Simulation summary

Task: estimate the DFT-r2SCAN result for Ga2InBa3O8 [C2/m].
Answer: n(Ba 5p) per atom summed over filled states 5.9, band center ε_5p − E_VBM of occupied Ba states -10.47 eV, n(In 5s) per atom summed over filled states 0.5, band center ε_5s − E_VBM of occupied In states -5.07 eV, n(In 5p) per atom summed over filled states 0.8 and band center ε_5p − E_VBM of occupied In states -3.00 eV

Task: estimate the DFT-r2SCAN result for ordered Sn0.5Ge0.5 [P63mc].
Answer: Sn–Ge nearest-neighbor distance 2.65 Å

Q: What does r2SCAN+U give for Fe2BaO4 [Cmc21]?
A: The effective mass of electrons along the crystallographic c axis is 24 m_e.

Q: What does r2SCAN+U+rVV10 give for CuCs2Br4 [Pnma]?
A: The distance to the convex hull is 5 meV atom⁻¹ and the theoretical density is 4.26 g/cm³.

Task: estimate the DFT-r2SCAN result for Au5Ni [Amm2].
Answer: mean atomic volume 16.6 Å3/atom

Task: estimate the DFT-r2SCAN result for ScSn2 [Cmcm].
Answer: elastic modulus c44 42.2 GPa, elastic modulus c55 63.8 GPa and elastic modulus c66 37.6 GPa

Q: What does DFT-r2SCAN give for Co2Dy3Ge4 [C2/m]?
A: The formation energy is -0.74 eV atom⁻¹.

Task: estimate the r2SCAN+U result for NiSeO2 [P1].
Answer: mean atomic volume 14.7 Å3/atom

Q: What does DFT-r2SCAN give for Ni2Mg2Ca5 [Cmce]?
A: The electric field gradient Vzz at Mg is -0.84 ×10²¹ V/m², the Mg quadrupolar asymmetry parameter ηQ is 0.15, the magnitude of the Mg quadrupole coupling constant is 4.05 MHz, the Mg NQR frequency ν_NQR (highest line) is 1.21 MHz, the electric field gradient Vzz at Ni is 0.72 ×10²¹ V/m² and the Ni quadrupolar asymmetry parameter ηQ is 0.20.

Task: estimate the DFT-r2SCAN result for ZnRh5Mo4 [P4/mmm].
Answer: electric field gradient Vzz at Zn 0.01 ×10²¹ V/m²

Q: What does DFT-r2SCAN give for CoSbTe [Pmn21]?
A: The elastic modulus c11 is 177 GPa, the elastic modulus c12 is 74.8 GPa, the elastic modulus c13 is 35.0 GPa, the elastic modulus c22 is 173 GPa, the elastic modulus c23 is 51.7 GPa and the elastic modulus c33 is 229 GPa.

Task: estimate the DFT-HSE06 result for AgMnO4 [P21/c].
Answer: theoretical smallest direct gap 1.47 eV and theoretical Eg (with SOC) 1.42 eV